Computed values

O3Rb2Sn2 (No. 166), Bi_Sn, x_Bi = 25% by DFT (r2SCAN) -> net spin moment of the cell 0.904 μB, largest spin moment on one atom 0.165 μB
delafossite copper indium oxide (No. 166), Ag_In, site fraction 1/7 by DFT (r2SCAN) -> net spin moment of the cell 2 μB, largest spin moment on one atom 0.466 μB
BaK2S4Th (No. 10), Sb_S (next to 2 Ba, 3 K and 1 Th), site fraction 1/16 by DFT (r2SCAN) -> net spin moment of the cell 1 μB
MgCu2SiS3Se (Cm), Cl substituting for S (site 1 of 2), 1 in 15 by BEEF-vdW -> net spin moment of the cell 0.999 μB, largest spin moment on one atom 0.243 μB
Cs2NiP2S6 (P21/c), neutral P vacancy, 44-atom cell by DFT (r2SCAN) (remark: doubtful: two programs disagree under PBEsol) -> net spin moment of the cell 5 μB
Cr2HfN4Zr (No. 160), W_Cr (site 1 of 2), site fraction 1/8 by HISS -> net spin moment of the cell 16.21 μB, largest spin moment on one atom 2.547 μB
As2PtRb2 (No. 15), neutral Li_i, simulation box of 30 atoms by r²SCAN+D3(BJ) -> net spin moment of the cell 1 μB, largest spin moment on one atom 0.152 μB
H5Rb3Zn (No. 140), Cu_Zn, site fraction 1/4 by DFT-PBEsol -> net spin moment of the cell 0.996 μB, largest spin moment on one atom 0.297 μB
W2Se3Te (P-6m2), neutral W vacancy (site 3 of 3), 36-atom cell by revTPSS (remark: doubtful: the moment doesn't fit the electron count, so bands are partly filled on this k-mesh) -> net spin moment of the cell 0.746 μB, largest spin moment on one atom 0.066 μB
GaLa3MnS7 (No. 173), P_S (site 1 of 3), site fraction 1/14 by BEEF-vdW (remark: not the ground state) -> net spin moment of the cell 9.003 μB, largest spin moment on one atom 4.033 μB
As4Ba3Si2 (No. 15), Pb_As (next to 2 Si), site fraction 1/16 by DFT (r2SCAN) -> net spin moment of the cell 1 μB, largest spin moment on one atom 0.225 μB
FeMn2O6Ta (No. 146), neutral Va_Mn (site 2 of 2), simulation box of 40 atoms by MS-B86bl -> net spin moment of the cell 23 μB, largest spin moment on one atom 4.480 μB
InSb (P3m1), Se substituting for In, 1 in 18 by DFT (r2SCAN) (remark: doubtful: the moment doesn't fit the electron count, so bands are partly filled on this k-mesh) -> net spin moment of the cell 0.749 μB, largest spin moment on one atom 0.159 μB
Fe2KLaO6 (No. 123), neutral K_La, simulation box of 40 atoms by HISS (remark: doubtful) -> net spin moment of the cell 30 μB
kesterite-type Cu2GeTe4Zn, vanadium-for-germanium substitution, site fraction 1/4 by DFT-PBEsol -> net spin moment of the cell 1.086 μB, largest spin moment on one atom 1.486 μB
BaFe2O6Sr (No. 123), neutral Va_Ba, simulation box of 40 atoms by hybrid DFT (HSE06) (remark: doubtful) -> net spin moment of the cell 30 μB
F6NaRu (No. 148), Rh_Ru, site fraction 1/4 by DFT-PBEsol -> net spin moment of the cell 11 μB, largest spin moment on one atom 1.525 μB
Br2CuFeI2 (No. 1), Te_I (site 1 of 2), site fraction 1/8 by GAM -> net spin moment of the cell 1.002 μB, largest spin moment on one atom 3.597 μB
Rb3PtH5 (P4/mbm), Au substituting for Pt, 1 in 4 by vdW-DF-cx -> net spin moment of the cell 1 μB, largest spin moment on one atom 0.166 μB
CdCl2O2PbSr (No. 8), neutral Va_Cd, simulation box of 28 atoms by DFT-PBEsol -> net spin moment of the cell 0.000 μB, largest spin moment on one atom 0.322 μB
CMn3Sn (No. 221), N_C, site fraction 1/7 by HSE03 -> net spin moment of the cell 64.44 μB, largest spin moment on one atom 3.000 μB
As2Au3KNa2 (No. 166), neutral Va_As, simulation box of 32 atoms by r²SCAN+rVV10 (remark: doubtful) -> net spin moment of the cell 0.332 μB, largest spin moment on one atom 0.010 μB
cubic pyrochlore calcium pyrotantalate, Bi_Ca, site fraction 1/8 by rev-vdW-DF2 (remark: doubtful) -> net spin moment of the cell 0.086 μB, largest spin moment on one atom 0.018 μB
Sr2PbO4-type cadmium stannate, Si_Cd, site fraction 1/8 by DFT (LDA) (remark: doubtful) -> net spin moment of the cell 0.462 μB, largest spin moment on one atom 0.129 μB
SC16 gallium arsenide, vanadium-for-gallium substitution, site fraction 1/16 by N12 -> net spin moment of the cell 1.998 μB, largest spin moment on one atom 1.759 μB
alpha-germanium nitride, Cr_Ge (site 2 of 2), site fraction 1/12 by DFT (r2SCAN) -> net spin moment of the cell 2 μB
Ni6ZnSn (P-6m2), Fe substituting for Ni (site 2 of 2), 1 in 18 by DFT (r2SCAN) (remark: doubtful) -> net spin moment of the cell 7.095 μB
Cd3S4Se2Zn3 (No. 115), neutral Va_Zn (next to 4 S), simulation box of 24 atoms by DFT (r2SCAN) (remark: doubtful: the moment doesn't fit the electron count, so bands are partly filled on this k-mesh) -> net spin moment of the cell 1.597 μB, largest spin moment on one atom 0.240 μB
GeN8Si3Sn2 (No. 160), In_Sn (6-fold site), site fraction 1/4 by r²SCAN+rVV10 -> net spin moment of the cell 1 μB, largest spin moment on one atom 0.136 μB
Cu2MoSe4, vanadium-for-molybdenum substitution in a sheet, site fraction 1/4 by DFT (r2SCAN) (remark: doubtful) -> net spin moment of the cell 0.500 μB, largest spin moment on one atom 0.064 μB
CLaO (No. 12), B_C, site fraction 1/8 by DFT-PBEsol -> net spin moment of the cell 1 μB, largest spin moment on one atom 0.313 μB
ramsdellite-type titanium dioxide, Mg_Ti, site fraction 1/8 by DFT (r2SCAN) -> net spin moment of the cell 2 μB, largest spin moment on one atom 0.533 μB